Formula	Space group	Case	Functional	Remark	Substitution energy [eV]
TiV4W	F-43m	Hf_V center, sublattice concentration 1/16	r2SCAN	-	1.43
stannite Cu2HgSiTe4	I-42m	As_Te center, sublattice concentration 1/16	GAM	doubtful: it includes the strain energy of another functional's geometry	0.72
Zn4S3Se	P63mc	P substituting for Se, 1 in 6	r2SCAN+D3(BJ)+SOC	doubtful: it includes the strain energy of another functional's geometry	1.99
Pb5CdSe3Te3	P1	Bi_Te center (next to 1 Cd and 5 Pb), sublattice concentration 1/6	PET-OMAD-S (machine-learned potential)	-	1.25
wolframite-type magnesium molybdate	P2/c	Zn_Mo center, sublattice concentration 1/4	HSE06	doubtful: the cell isn't fully relaxed	10.07
arsenic telluride	P-1	Si_As center, sublattice concentration 1/18	r2SCAN+D3(BJ)	-	0.30
FeCu3O6	Cmmm	N_O center (4-fold site), sublattice concentration 1/18	r2SCAN	not the ground state; doubtful	3.03
Ca2Rh3Ni	R-3m	Mn substituting for Ni, 1 in 4	MACE-MPA-0 (machine-learned potential)	-	0.12
MnGaGe	P4/nmm	Pb_Ga center, sublattice concentration 1/8	r2SCAN+rVV10	doubtful: it includes the strain energy of another functional's geometry	1.29
La2Rh4GaSn3	C222	As_Sn center (4-fold site), sublattice concentration 1/9	r2SCAN+SOC	doubtful: it includes the strain energy of another functional's geometry	-0.95
hexagonal gallium(III) sulfide	-	Rh_Ga center (site 2 of 2), sublattice concentration 1/12	PBEsol	-	1.55
tantalum disulfide	R-3m	O_S center (site 1 of 2), sublattice concentration 1/16	rVV10	-	-1.81
Zr7C3N4	Cm	B substituting for C (site 2 of 3), 1 in 9	PET-OMat-S (machine-learned potential)	-	0.95
BaCrS2	P4/nmm	Fe substituting for Cr, 1 in 8	r2SCAN	-	0.76
lautite (CuAsS)	-	Br_S center, sublattice concentration 1/8	r2SCAN+D3(BJ)-ATM	-	0.85
Ag3Br2Cl2	P-1	I_Br center, sublattice concentration 1/10	WC	doubtful: it includes the strain energy of another functional's geometry	0.16
W2Ru3Ir3	P-6m2	Mo substituting for W (site 1 of 2), 1 in 6	PBEsol	-	0.07
MgPt5As	P4/mmm	Si substituting for As, 1 in 4	PBEsol	-	-1.16
Sc4Pt2NiZn	R-3m	Ta_Sc center (14-fold site), sublattice concentration 1/16	HSE06	-	1.49
In4P3Sb	Amm2	Te_Sb center, sublattice concentration 1/4	r2SCAN	-	0.22
potassium manganese chloride	I4/mcm	Br_Cl center (2-fold site), sublattice concentration 1/24	r2SCAN+rVV10	-	0.42
NbMo3Fe8	P3m1	Mn_Fe center (site 4 of 4), sublattice concentration 1/24	r2SCAN	doubtful	0.27
Co3Pd2CuSe8	R3m	Pt_Pd center (4-fold site), sublattice concentration 1/4	vdW-DF-cx	doubtful: it includes the strain energy of another functional's geometry	0.49
TiNbGe	P4/nmm	Mg_Ti center, sublattice concentration 1/8	PBEsol	-	1.76
LiMnSb	P4/nmm	Se substituting for Sb, 1 in 8	SevenNet-l3i5 (machine-learned potential)	-	-1.38
Ba2GeAs2	P21/c	Si substituting for As (site 2 of 2), 1 in 16	PET-OMat-S (machine-learned potential)	-	1.68
MgHOF	Pnma	Cl_O center, sublattice concentration 1/8	HSE06	doubtful: it includes the strain energy of another functional's geometry	6.95
CaNiGa6	P4/mmm	Zn substituting for Ga (5-fold site), 1 in 24	LDA	doubtful: it includes the strain energy of another functional's geometry	0.03
ScSbTe	I4/mmm	Se_Te center, sublattice concentration 1/10	HSE06	-	-0.43
MoCoGa	F-43m	Re_Mo center, sublattice concentration 1/8	r2SCAN+rVV10	doubtful	0.85
BiGaTeO6	P312	Al_Ga center, sublattice concentration 1/6	PBEsol	-	-2.93
Nb2V3Al	R-3m	Hf_V center, sublattice concentration 1/12	PBEsol	-	0.84